{"formula": "As1 Mn1", "sg": "Pnma, orthorhombic", "xc": "GGA-PBEsol", "density of states N(E) averaged over approximately E_F ± 0.4 eV [states/eV per atom]": 0.646, "spin polarization around the Fermi energy [%]": -41.95, "maximum atom-resolved spin moment [μB]": 1.705, "experimental value": "As1 Mn1 (P63/mmc): ordered moment = 2.7 μB (powder, for Mn, 293 K, form factor extrapolated to H = 0, neutron diffraction)"}
{"formula": "As1 Ga10 N8 P1", "sg": "C222, orthorhombic", "xc": "GGA-PBEsol", "density of states N(E) averaged over approximately E_F ± 0.4 eV [states/eV per atom]": 0.071}
{"formula": "ordered TiS0.5Se1.25Te0.25", "sg": "P3m1, trigonal", "xc": "r²SCAN", "density of states N(E) averaged over approximately E_F ± 0.4 eV [states/eV per atom]": 0.338}
{"formula": "Cd1 O4 Sn3", "sg": "P4mm, tetragonal", "case": "in the unit cell of MgSn3O4", "xc": "N12", "density of states N(E) averaged over approximately E_F ± 0.4 eV [states/eV per atom]": 0.145}
{"formula": "RuIr3O8", "sg": "Immm", "case": "-1% biaxial strain in the (100) plane", "xc": "r²SCAN", "density of states N(E) averaged over approximately E_F ± 0.4 eV [states/eV per atom]": 0.453, "strain-induced change in total energy [meV atom⁻¹]": 3.518, "average in-plane stress (tensile positive) [GPa]": -4.987}
{"formula": "Ba1 O6 Ru1 Sb2 Sr2", "sg": "P3m1, trigonal", "case": "under biaxial strain of +3% in the (0001) plane", "xc": "OFR2", "density of states N(E) averaged over approximately E_F ± 0.4 eV [states/eV per atom]": 0.359}
{"formula": "Cr1 Te2", "sg": "C2/m, monoclinic", "xc": "rev-vdW-DF2", "density of states N(E) averaged over approximately E_F ± 0.4 eV [states/eV per atom]": 0.554, "spin polarization around the Fermi energy [%]": 49.45, "maximum atom-resolved spin moment [μB]": 2.669}
{"formula": "Ag3 Ba2 O6 Y1", "sg": "P4/mmm, tetragonal", "case": "external pressure of 8 GPa", "xc": "MS2", "density of states N(E) averaged over approximately E_F ± 0.4 eV [states/eV per atom]": 0.101}
{"formula": "Co2 In1 Ni2 U1", "sg": "P-4m2, tetragonal", "xc": "LDA", "density of states N(E) averaged over approximately E_F ± 0.4 eV [states/eV per atom]": 1.299}
{"formula": "Mo1 V11", "sg": "Immm, orthorhombic", "case": "+1.5% [010] uniaxial strain", "xc": "r²SCAN", "density of states N(E) averaged over approximately E_F ± 0.4 eV [states/eV per atom]": 1.484, "strain-induced change in total energy [meV atom⁻¹]": 1.762, "uniaxial stress σ (positive in tension) [GPa]": 2.818}
{"formula": "Cd1 Fe1 Sn5", "sg": "Ama2, orthorhombic", "xc": "GGA-PBEsol", "density of states N(E) averaged over approximately E_F ± 0.4 eV [states/eV per atom]": 0.591}
{"formula": "PdPt3Ge8", "sg": "Pm-3m", "case": "on the lattice of PdPt3Sn8", "xc": "GGA-PBEsol", "remark": "doubtful", "density of states N(E) averaged over approximately E_F ± 0.4 eV [states/eV per atom]": 0.497}
{"formula": "Os1 Sn2", "sg": "Fmmm, orthorhombic", "xc": "GGA-PBEsol", "density of states N(E) averaged over approximately E_F ± 0.4 eV [states/eV per atom]": 0.694}
{"formula": "Mo3 S7 Se1 V1", "sg": "P3m1, trigonal", "xc": "LDA", "density of states N(E) averaged over approximately E_F ± 0.4 eV [states/eV per atom]": 0.219, "spin polarization around the Fermi energy [%]": -3.18, "maximum atom-resolved spin moment [μB]": 0.330}
{"formula": "Cu1 S4 W1", "sg": "P2/c, monoclinic", "xc": "GGA-PBEsol", "density of states N(E) averaged over approximately E_F ± 0.4 eV [states/eV per atom]": 0.505}
{"formula": "RuAuCd2In2", "sg": "P4/mmm", "xc": "GGA-PBEsol", "remark": "doubtful", "density of states N(E) averaged over approximately E_F ± 0.4 eV [states/eV per atom]": 0.526}
{"formula": "ordered Co2Si0.5Ge0.5", "sg": "Pmn2_1, orthorhombic", "xc": "TASK", "density of states N(E) averaged over approximately E_F ± 0.4 eV [states/eV per atom]": 0.783, "spin polarization around the Fermi energy [%]": -49.39, "maximum atom-resolved spin moment [μB]": 1.288}
{"formula": "Hf10 In6 N1", "sg": "P-31m, trigonal", "xc": "r²SCAN", "density of states N(E) averaged over approximately E_F ± 0.4 eV [states/eV per atom]": 0.683}
{"formula": "S4 Sn3 Te4 V1", "sg": "P3m1, trigonal", "xc": "GGA-PBEsol", "density of states N(E) averaged over approximately E_F ± 0.4 eV [states/eV per atom]": 0.457, "spin polarization around the Fermi energy [%]": 28.92, "maximum atom-resolved spin moment [μB]": 1.273}
{"formula": "ordered In2.5Ga0.5Te4", "sg": "I-4, tetragonal", "case": "external pressure of 0.5 GPa", "xc": "GGA-PBEsol", "density of states N(E) averaged over approximately E_F ± 0.4 eV [states/eV per atom]": 0.267}
{"formula": "Ag1 Au1 In1 Ni1", "sg": "I-4m2, tetragonal", "case": "external pressure of 6 GPa", "xc": "GGA-PBEsol", "density of states N(E) averaged over approximately E_F ± 0.4 eV [states/eV per atom]": 0.431}
{"formula": "C8H4As2", "sg": "P2_1/c, monoclinic", "xc": "rVV10", "remark": "doubtful", "density of states N(E) averaged over approximately E_F ± 0.4 eV [states/eV per atom]": 0.033}
{"formula": "Hf6 In1 Pb1 Zn4", "sg": "I4/mmm, tetragonal", "xc": "HSEsol", "density of states N(E) averaged over approximately E_F ± 0.4 eV [states/eV per atom]": 0.539}
{"formula": "Ni7 Pt1 Sn8", "sg": "P-3m1, trigonal", "case": "-2.25% strain along [1-100], no Poisson relaxation", "xc": "SOGGA", "density of states N(E) averaged over approximately E_F ± 0.4 eV [states/eV per atom]": 0.458}
{"formula": "TiW3Co8", "sg": "P-4m2", "xc": "GGA-PBEsol", "density of states N(E) averaged over approximately E_F ± 0.4 eV [states/eV per atom]": 1.537, "spin polarization around the Fermi energy [%]": -9.13, "maximum atom-resolved spin moment [μB]": 0.348}
{"formula": "Cr5 Nb6 Ni1", "sg": "Immm, orthorhombic", "xc": "LDA", "density of states N(E) averaged over approximately E_F ± 0.4 eV [states/eV per atom]": 0.970}
{"formula": "TaWB", "sg": "P4/mbm", "xc": "HISS", "density of states N(E) averaged over approximately E_F ± 0.4 eV [states/eV per atom]": 0.280, "VRH shear modulus G [GPa]": 213.9, "Hill-averaged Young's modulus [GPa]": 524.0, "elastic tensor component C11 [GPa]": 613.0, "elastic tensor component C12 [GPa]": 127.7, "elastic tensor component C13 [GPa]": 204.0}
{"formula": "ordered Ba2.5Sr0.5LaIn4", "sg": "I4/mmm, tetragonal", "xc": "HSE03", "density of states N(E) averaged over approximately E_F ± 0.4 eV [states/eV per atom]": 0.591}
{"formula": "Be1 Cu2 Pb1 Te4", "sg": "Ama2, orthorhombic", "xc": "r²SCAN", "density of states N(E) averaged over approximately E_F ± 0.4 eV [states/eV per atom]": 0.365}
{"formula": "O10 Os9", "sg": "P-1, triclinic", "case": "in the unit cell of Fe9O10", "xc": "HSE", "density of states N(E) averaged over approximately E_F ± 0.4 eV [states/eV per atom]": 0.311}
{"formula": "Fe2 Ga2 O5", "sg": "P-3m1, trigonal", "case": "moments aligned ferromagnetically", "xc": "rVV10", "density of states N(E) averaged over approximately E_F ± 0.4 eV [states/eV per atom]": 0.416, "spin polarization around the Fermi energy [%]": -85.88, "maximum atom-resolved spin moment [μB]": 3.598}
{"formula": "Nb2SSeTe2", "sg": "P3m1", "case": "P3m1 order with 31% unlike pairs", "xc": "rev-vdW-DF2", "density of states N(E) averaged over approximately E_F ± 0.4 eV [states/eV per atom]": 0.790, "energy relative to the P3m1 ordering with 8% unlike pairs [meV atom⁻¹]": 0.372}